Calculated properties

| Compound | Symmetry | Theory | Volume per atom [Å³ per atom] |
|---|---|---|---|
| Sc₂SbS | P6̄m2, No. 187 | rSCAN | 22 |
| AgInGeO₄ | I4̄, No. 82 | r2SCAN | 16 |